First-principles data

According to DFT-PBEsol, intermetallic PtIn₂ [Fm3̄m] (uniaxially strained by +0.75% along [110]) has an average DOS within approximately ±0.2 eV of the Fermi level of 0.378 states/eV per atom, an average vF of 11.38 10⁵ m/s, a total energy per atom referenced to zero strain of 0.365 meV atom⁻¹ and a stress along the uniaxial loading direction (positive for tension) of 0.693 GPa. At the DFT-HSE06 level, pyrite-type GeN₂ (at p = 10 GPa) shows a theoretical band-gap energy of 4.3 eV. According to optB88-vdW, intermetallic NaIr₂ [Fd3̄m] (lattice parameters set to NaPt₂ values) has an average DOS within approximately ±0.2 eV of the Fermi level of 1.954 states/eV per atom. According to DFT-PBEsol, the barium magnesium selenide Ba₂MgSe₃ [Immm] has a formation energy from the elements of -1.7 eV per atom. At the DFT-r2SCAN level, the cadmium thallium chloride CdTlCl [P4/nmm] shows a mean atomic volume of 30 Å³/atom. At the DFT-r2SCAN level, Ta4NiIr7 [C2/m] (+2% biaxial strain in the (001) plane) shows an a of 8.027 angstrom, a b of 7.762 angstrom, a unit-cell edge length c of 6.218 angstrom, a calculated density of 19.27 g/cm^3, a nearest-neighbor distance averaged over all atoms of 2.699 angstrom and a d_min(Ni–first shell) of 2.697 angstrom. According to DFT-PBEsol, ZrAl2Si2 [P-3m1] has a resistivity–mean free path product in the basal plane of 24.25 10⁻¹⁶ Ω m², an out-of-plane (c-axis) ρλ product of 99.91 10⁻¹⁶ Ω m², a VRH Poisson's ratio of 0.297, a longitudinal wave speed cL in a polycrystal of 6.696 km/s, a transverse sound velocity vt of the polycrystalline aggregate of 3.597 km/s and a Debye temperature derived from elastic moduli of 457.5 K. According to DFT (LDA), intermetallic ZrRu₄Ga₃ [P4/mmm] has a mean atomic volume of 14 Å³/atom. According to r²SCANh, RbLaO2 [P63/mmc] has a theoretical direct gap Eg,dir of 4.858 eV. According to DFT-HSE06, Mo2AlC [P63/mmc] (on the lattice of Ta2AlC) has a theoretical band-gap energy of 0.0 eV. According to r²SCAN+D3(BJ), VWSe₃Te [P3m1] has a calculated density of 7.666 g/cm^3, a nearest-neighbor distance averaged over all atoms of 2.540 angstrom, an a of 3.368 angstrom, a unit-cell edge length c of 13.21 angstrom and a mean V-site bond distance (CN = 6) of 2.572 angstrom. At the DFT-HSE06 level, CdZn₃SeTe₃ [R3m] (at p = 2 GPa) shows a theoretical direct gap Eg,dir of 1.943 eV. At the DFT-PBEsol level, intermetallic VIrSn [F4̄3m] (remark: without LO-TO splitting) shows a highest-frequency Γ mode without LO–TO splitting of 205 cm^-1. According to DFT-PBEsol, zinc-blende boron phosphide (+3% shear, axes [001] and [110]) has a total energy per atom referenced to zero strain of 6.100 meV atom⁻¹ and a shear stress of 5.644 GPa. At the DFT (LDA) level, Si₄C₃Ge [I4̄2m] shows a mean atomic volume of 12 Å³/atom. At the DFT-r2SCAN level, ZnIn₂S₂TeSe [P1] shows a mean atomic volume of 28 Å³/atom. At the optPBE-vdW level, SrAu2Zn [R-3m] shows a lowest zone-centre optic mode frequency (negative when imaginary) of 51.53 cm^-1. At the PBEsol+SOC level, the chromium nitride Cr₃N [P6̄m2] shows a net magnetic moment μ of 0.1 μB per atom. At the r²SCAN+D4 level, SrAgAsO₄ [Cmcm] shows an average high-frequency dielectric constant of 3.418 and an orientationally averaged refractive index in the long-wavelength limit of 1.849. At the DFT-PBEsol level, K2AgSb [Cmcm] (-2.25% uniaxial strain along [100]) (remark: doubtful) shows an average high-frequency dielectric constant of 7.574 and an orientationally averaged refractive index in the long-wavelength limit of 2.752. At the DFT-r2SCAN level, intermetallic LaPdAuAg [R3m] shows a formation energy from the elements of -0.6 eV per atom. At the DFT-r2SCAN level, TaNbPt2Pd8 [C2/m] (+4.5% uniaxial strain along [100], other dimensions held) shows an average DOS within approximately ±0.4 eV of the Fermi level of 0.598 states/eV per atom, a total energy per atom referenced to zero strain of 25.80 meV atom⁻¹ and a stress along the uniaxial loading direction (positive for tension) of 11.40 GPa. According to DFT-r2SCAN, HgMg₃TeSe₃ [Amm2] has a theoretical band-gap energy of 1.2 eV. At the DFT-r2SCAN level, the magnesium vanadium oxide Mg₃VO₄ [Cmmm] (remark: not the ground state) shows a mean atomic volume of 10 Å³/atom.